compound & space group & case & method & remark & result \\
\hline
monoclinic PbC$_{10}$N$_2$H$_8$Br$_2$ & C2/m & - & r²SCAN and r²SCAN+rVV10 & - & high-frequency dielectric constant 3.45; ionic dielectric constant 2.90; n 1.86; optical anisotropy Δn 0.237; sub-bandgap reflectance 0.090; high-frequency polarizability α$_∞$ 32.9 Å³ per formula unit \\
FeSn2 & I4/mcm & - & r²SCAN & - & pressure shift rate of the highest-frequency vibrational mode 5.3 cm-1/GPa; Grüneisen parameter of the highest-frequency mode 2.14; minimum mode Grüneisen parameter for frequencies at or above 50 cm-1 1.4; incompressibility 80 GPa \\
orthorhombic UTiNb$_2$O$_{10}$ & Fddd & electrons & HSE06 + spin-orbit coupling & The electrons are so heavy that they may hop rather than move in bands, which the calculation assumes & (PF/τ)_max (300 K) 2.6 ×10¹⁰ W/(m K² s); (PF/τ)_max (600 K) 1.7 ×10¹⁰ W/(m K² s); (PF/τ)_max (900 K) 1.2 ×10¹⁰ W/(m K² s) \\
HfTi2Ni2Pd2As4 & Pm & holes & HSE06 + spin-orbit coupling & - & Seebeck coefficient at room temperature and a carrier concentration of 1e+18 cm⁻³ -14 μV/K; Seebeck coefficient at room temperature and a carrier concentration of 1e+19 cm⁻³ -13 μV/K; Seebeck coefficient at room temperature and a carrier concentration of 1e+20 cm⁻³ -3 μV/K; Seebeck coefficient at room temperature and a carrier concentration of 1e+21 cm⁻³ 43 μV/K \\
monoclinic CsVF$_4$ & P2/c & T = 300 K & r²SCAN+U & - & κ$_L$,a 1.7 W/m·K; κ$_L$ along b 0.71 W/m·K; lattice thermal conductivity along the c axis 1.9 W/m·K \\
rhombohedral YWN$_3$ & R3c & T = 300 K & r²SCAN & - & κ$_L$ ∥ a (within one 100 nm grain) 5.5 W/m·K; κ$_L$ along b in a single 100 nm grain 5.5 W/m·K; intragrain lattice thermal conductivity along c for a grain size of 100 nm 4.2 W/m·K \\
monoclinic CrP$_3$O$_9$ (chromium metaphosphate) & P2$_1$/c & - & r²SCAN+U & - & F$_{vib}$(50 K) 102 meV per atom; F$_{vib}$(100 K) 101 meV per atom; F$_{vib}$(200 K) 95 meV per atom; F$_{vib}$(298 K) 83 meV per atom; F$_{vib}$(600 K) 18 meV per atom; F$_{vib}$(1000 K) -119 meV per atom \\
orthorhombic Sc$_5$Ge$_4$ & Pnma & Ge 3d core level, reference: germanium, in space group 227 & r²SCAN & - & core-level binding energy referenced to the Fermi level 27.96 eV; XPS chemical shift -1.40 eV; core-level shift excluding final-state screening -1.14 eV; core-hole screening contribution to the binding energy shift -0.26 eV \\
monoclinic InAl$_2$P$_3$ & Cc & T = 300 K & r²SCAN & - & phonon frequency below which 50% of the heat is carried for a grain size of 100 nm 83 cm^-1; phonon frequency below which 90% of the heat is carried for a grain size of 100 nm 214 cm^-1 \\
orthorhombic Ca$_4$BiNTe & Cmcm & electrons & HSE06 + spin-orbit coupling & - & Seebeck coefficient at 900 K and a carrier concentration of 1e+18 cm⁻³ -493 μV/K; Seebeck coefficient at 900 K and a carrier concentration of 1e+19 cm⁻³ -314 μV/K; Seebeck coefficient at 900 K and a carrier concentration of 1e+20 cm⁻³ -141 μV/K \\
monoclinic Sr$_5$SnTe$_6$ & C2/m & T = 300 K & r²SCAN+rVV10 & - & median mean free path Λ of thermal energy carriers 28 nm; κ-weighted median phonon speed 1.7 km s⁻¹; median lifetime of the phonons responsible for heat conduction 13 ps \\
rhombohedral Rb$_2$SrCr$_2$O$_8$ & R$\bar{3}$m & - & r²SCAN & has imaginary modes; without LO-TO splitting & ω$_{max}$(Γ) 975 cm^-1 \\
tetragonal Sr$_2$OTe & P4/nmm & T = 300 K & r²SCAN+rVV10 & - & upper cut-off frequency enclosing 50% of the integrated spectral thermal conductivity κ(ω) 58 cm^-1; upper cut-off frequency enclosing 90% of the integrated spectral thermal conductivity κ(ω) 150 cm^-1 \\
Ba2BiSbO6 & R-3 & - & r²SCAN & - & calculated VBM–CBM gap 2.3 eV \\
Zr2Sb & I4/mmm & - & r²SCAN & - & 298 K rms displacement ⟨u_c²⟩^(1/2) of zirconium atoms 0.070 angstrom; rms vibrational amplitude of zirconium in a direction perpendicular to c at 298 K 0.097 angstrom; 298 K rms displacement ⟨u_c²⟩^(1/2) of antimony atoms 0.067 angstrom; rms vibrational amplitude of antimony in a direction perpendicular to c at 298 K 0.084 angstrom \\
tetragonal K$_2$SrP$_4$O$_{12}$ & I$\bar{4}$ & - & r²SCAN & - & C16 -2.2 GPa \\